DFT results

AgPt7 (space group R-3m) was studied in DFT-PBEsol, where its mean density of states in a window of roughly ±0.2 eV centred on E$_F$ equals 1.546 states/eV per atom.
Within SOGGA11, Al$_4$P$_3$Bi (space group I-42m, no. 121) (remark: doubtful) is found to have an ε$_s$ of 13.5.
Within DFT (r2SCAN), CaAuGa (space group Pnma, no. 62) is found to have an E$_f$ of -0.77 eV atom⁻¹.
Within DFT (r2SCAN), TaNb9 (space group P4/mmm) (+1% biaxial strain in the (001) plane) is found to have a cell volume per atom of 18.1 A^3/atom.
Within DFT (LDA), SiBr$_4$ (space group I-43m, no. 217) is found to have a theoretical band gap E$_g$ of 4.30 eV.
Within DFT (r2SCAN), Ti4Ru2NiAl9 (space group P4mm) (+2% uniaxial strain along [001]) is found to have a mean density of states in a window of roughly ±0.4 eV centred on E$_F$ of 0.640 states/eV per atom, a strain energy per atom of 1.934 meV/atom and a tension-positive uniaxial stress of 2.389 GPa.
Cd$_6$S$_5$Te (space group R3, no. 146) was studied in hybrid DFT (HSE06), where its a-axis length equals 7.354 Å, its unit-cell parameter c equals 20.75 Å, its ρ$_{calc}$ equals 4.933 g/cm^3, its ⟨d$_{NN}$⟩ equals 2.573 Å, its minimum first-shell coordination distance d$_{min}$ of Cd equals 2.536 Å and its longest Cd–neighbour distance in the first coordination sphere equals 2.788 Å.
GdAu$_6$Si$_2$ (space group P4/mmm, no. 123) was studied in hybrid DFT (HSE06), where its E$_f$ equals -0.35 eV atom⁻¹.
Within PET-OMat-S (machine-learned potential), Sr2PtI (space group P21/m) (remark: without LO-TO splitting) is found to have a highest phonon wavenumber at q = 0 (without LO–TO splitting) of 144 1/cm.
Be$_{12}$V (space group I4/mmm, no. 139) was studied in DFT (r2SCAN), where its net spin moment equals 0.05 μB/atom.
Within vdW-DF-cx, WZnAl$_2$ (space group I-4m2, no. 119) is found to have a mean density of states in a window of roughly ±0.2 eV centred on E$_F$ of 0.133 states/eV per atom and a total energy with respect to the I4/mmm structure of 34.03 meV/atom.
Ti$_2$Sn$_3$S$_5$Se$_5$ (space group Cm, no. 8) ((001) in-plane biaxial strain of +3%) was studied in r2SCAN+D3(BJ), where its cell volume per atom equals 24.1 A^3/atom.